formula, symmetry, case, functional, remark, result, expt.
Ni2In3, P-3m1, "(11-20)-oriented surface, sites: 1", "RPA, on RPBE's structures", -, adsorption energy of H in the RPA -0.29 eV, -
Sc3GaO6, R-3, -, DFT-r2SCAN, -, energy of formation -3.41 eV per atom, -
Ba2SrH4Cl2, I4/mmm, -, DFT-r2SCAN, -, bulk modulus 37 GPa, -
CdBrCl, Pnma, -, r2SCAN+rVV10, -, energy of formation -1.22 eV per atom, -
Pt3B, P6322, (10-10)-oriented surface, DFT-r2SCAN, -, work function 5.38 eV, -
Li47MoO24, Pm, -, DFT-r2SCAN, the magnetic order is undecided, net moment 0.04 μB per atom, -
2H-SiC, P63mc, -, DFT-r2SCAN, -, density 3.22 g/cm³; cohesive energy 6.44 eV/atom, "density 3.18 g/cm³ (α (2H), single crystal, whiskers); SiC (zincblende, F-43m): cohesive energy 6.15 eV per atom"
V2ReN3, P-6m2, -, DFT-r2SCAN, -, density 10.15 g/cm³; energy above competing phases 218 meV/atom; cohesive energy 5.92 eV/atom; states at Fermi level 0.50 per eV per atom, -
Sm2SiO4(SeO4), P-1, -, r2SCAN+rVV10, -, shear modulus 56 GPa; Young's modulus 147 GPa, -
Pd8AuZn2, C2/m, -, DFT-r2SCAN, -, volume 14.8 Å³ per atom, -
Rb2TeSe, Pmmn, -, r2SCAN+rVV10, -, calculated band gap 0.95 eV, -
ordered Ba4Ga2Hf0.5Ti0.5TeO12, R-3m, -, DD-r2SCANH with spin-orbit coupling, -, excess of the least direct gap over the band gap by DD-r2SCANH 0.00 eV, -
NaCdAs7O18, R3m, (10-14) surface, r2SCAN+rVV10, may be polar, surface energy 1.04 J/m², -
Zn5Ga16Sn3SbAs23, P1, -, DFT-r2SCAN, -, volume 23.6 Å³ per atom, -
K3BaTcSb3F24, Pmm2, (010)-oriented surface, DFT-r2SCAN, may be polar, surface energy 0.31 J/m², -
AlB2-type NbB2, -, -, "derived from r2SCAN, and from the RPA on the lowest face (on RPBE's orbitals, with r2SCAN's relaxation)", -, ratio of shear modulus times atomic spacing to surface energy by the RPA 20.6, -
RuIr2Zn9, R-3m, -, DFT-r2SCAN, -, energy of formation -0.21 eV per atom, -
LiAlF4, P21/c, -, DFT-r2SCAN, -, volume 9.7 Å³ per atom, -
CaMgSbBr, P63mc, -, DFT-HSE06, -, calculated least direct gap 2.49 eV, -
Ba2SrH6, P-62m, -, DFT-r2SCAN, -, energy of formation -0.64 eV per atom, -
Ce4Bi2O, I4/mmm, (211)-oriented surface, RPBE, -, adsorption energy of N by RPBE -2.52 eV, -
ordered Na0.5Li0.5AlTe2, I-4, -, "an optimally tuned hybrid (PBE-based, with a spin-orbit correction)", -, "calculated excess of the least direct gap over the band gap, by the optimally tuned hybrid 0.00 eV", -
Pt17Ge9, Amm2, (013)-oriented surface, DFT-r2SCAN, -, surface energy 1.30 J/m², -
InSn3, P-4m2, -, DFT-PBEsol, -, volume 27.1 Å³ per atom, -
La2OsC, P4/mbm, -, DFT-r2SCAN, -, energy of formation -0.20 eV per atom, -
ordered In0.25Ga0.5Al0.25Sb0.125As0.875, Pm, -, r2SCAN+rVV10, -, shear modulus 39 GPa; Young's modulus 97 GPa, -
LiY2AgTe4, P-4, (001) surface, r2SCAN+rVV10, -, surface energy 0.57 J/m², -
LiTa3Si6N12, P63/mcm, -, DFT-r2SCAN, -, shear modulus 74 GPa; Young's modulus 183 GPa, -
TiO2-B, -, -, r2SCAN+U, -, calculated least direct gap 3.55 eV, "TiO2 (anatase, I41/amd): smallest direct gap 3.5 eV"
NbTeI, C2/m, "scheme: MBD-FI, parts: layers", HSE06+MBD-FI (on r2SCAN+D4's structures), -, exfoliation energy in HSE06+MBD-FI 15.8 meV/Å², -
Sc5N4, R-3m, (0001)-oriented surface, DFT-r2SCAN, -, work function 4.75 eV, -
UHf3C4, Cmmm, (100)-oriented surface, RPBE, "on the UHfC2 side of (100), next to C, Hf and U", barrier to splitting gaseous N2 in RPBE 1.05 eV; energy of N2's fragments side by side in RPBE -1.21 eV, -